Calculated properties

At the r2SCAN+rVV10//rev-vdW-DF2 level, the reaction SiI3OC(CH3)(CHC(CH3)(O))* → SiI2OC(CH3)(CHC(CH3)(O))* + I* on Si-terminated IrSi(011) (axes b < a < c) (remark: the same calculation in rev-vdW-DF2 missed its lab check; a lower, chelated state may have been missed; the barrier may be too low, as DFT didn't follow the whole path) shows a forward activation barrier from the adsorbed reactant of 0.52 eV.
At the optB88-vdW//rev-vdW-DF2 level, CH₃C(CH₂)(CH₃)N* → CH₃C(CH₂)CH₃* + N* on Mo(110) (remark: the same calculation in rev-vdW-DF2 missed its lab check) shows a forward activation barrier from the adsorbed reactant of 0.67 eV.
At the optB88-vdW//rev-vdW-DF2 level, the reaction Ru(CH2CHCHCH2)(PhEt)* → Ru(CH2CHCHCH2)* + PhEt* on Ru(0001) precovered with 7.5 NH per nm² (1.59 nm² cell, PhEt: ethylbenzene) (remark: the same calculation in rev-vdW-DF2 missed its lab check on clean surfaces' barriers; the saddle is mainly another motion than the bond's breaking) shows a forward activation barrier from the adsorbed reactant of 0.40 eV, a transition-state energy referenced to the vapor-phase reactant of -0.64 eV and a ΔETS relative to the clean surface (gas-phase reference for both) of 2.50 eV.
At the rev-vdW-DF2 level, the CCHCHCHC* fragmentation step giving CHCHC* + CHC* on an Rh(211) slab (remark: this method missed its lab check) shows a forward activation barrier from the adsorbed reactant of 1.17 eV.
According to rev-vdW-DF2, the IrH(CO)₂* fragmentation step giving IrH(CO)* + CO* on an Ir(111) slab (remark: this method missed its lab check) has a forward activation barrier from the adsorbed reactant of 0.25 eV.
At the rev-vdW-DF2 level, SiBr₂I₂(ads) → SiBrI₂(ads) + Br(ads) on hexagonal MoSi₂(101̄1) (Si termination) (remark: this method missed its lab check; the surface itself rearranges) shows a forward activation barrier from the adsorbed reactant of 0.45 eV and a transition-state energy referenced to the vapor-phase reactant of -0.23 eV.